Calculated properties

With r2SCAN, we obtain for Ti3Zr2C2N3 (C2/m) a unit-cell edge length a of 10.43 Å, a b of 3.142 Å, a c-axis length of 7.684 Å and a β (conventional cell) of 119.9 degrees.

With r2SCAN, we obtain for a substitutional vanadium impurity at the Ta site in TaPd (P4/nmm, no. 129) (substitution level 1/16) a unit-cell edge length a of 3.277 Å, a c-axis length of 6.058 Å, an average distance from the impurity site to the 14 nearest atoms of 2.939 Å and a relative change in mean atomic volume of -0.773 %.

With r2SCAN, we obtain for Mn substituting for Fe in Zr3Fe (Cmcm) (1 in 6) a unit-cell edge length a of 3.252 Å, a b of 10.96 Å, a c-axis length of 8.964 Å, an average distance from the impurity site to the 6 nearest atoms of 2.599 Å and a relative change in mean atomic volume of 0.151 %.

With r2SCAN, we obtain for Zn substituting for Li in Li3SrTa4O12 (Im-3) (1 in 6) a unit-cell edge length a of 7.657 Å, an average distance from the impurity site to the 4 nearest atoms of 2.059 Å and a relative change in mean atomic volume of 0.285 %.

With r2SCAN, we obtain for TiCoSn (P6_3/mmc, no. 194) a unit-cell edge length a of 4.405 Å and a c-axis length of 5.489 Å.

Calculations on a substitutional Ag impurity at the Rh site (AgRh) (site 1 of 2) in La8Rh5Co (I-4, no. 82) (substitution level 1/10) with r2SCAN yield a unit-cell edge length a of 8.992 Å, a c-axis length of 8.999 Å, an average distance from the impurity site to the 4 nearest atoms of 3.019 Å and a relative change in mean atomic volume of 1.510 %.

With r2SCAN, we obtain for Mg4Zn3 (P6/mmm, no. 191) a unit-cell edge length a of 5.142 Å and a c-axis length of 5.581 Å.

With PBEsol, we obtain for a slab cut parallel to the (001) plane of HfAg (around 13 Å in thickness) a unit-cell edge length a of 3.397 Å, an average nearest-neighbor distance of 2.838 Å and a thickness between the outermost atoms of 10.98 Å.